Calculated properties

hybrid DFT (HSE06) predicts that the (10-10) surface plane of wurtzite aluminium phosphide (16.7 Å film) has a calculated VBM–CBM gap of 2.6 eV. Measurements on bulk AlP (zincblende, F-43m) find a band gap of 2.41 eV (298 K, indirect).
hybrid DFT (HSE06) predicts that ordered Sn0.5Si0.5 (space group Imm2, orthorhombic) has a calculated VBM–CBM gap of 0.4 eV.
HSE06@PBE predicts that a free-standing 2D crystal of GeAsSe (space group Pnna, orthorhombic) (3 layers) has a calculated VBM–CBM gap of 2.3 eV.
HSE06@PBE predicts that the (100) surface plane of β-gallia (18.2 Å film) has a calculated VBM–CBM gap of 3.7 eV. As measured, bulk Ga2O3 (β, C2/m) has an optical gap of 4.7 eV (single crystal, (100) face, UV transmission).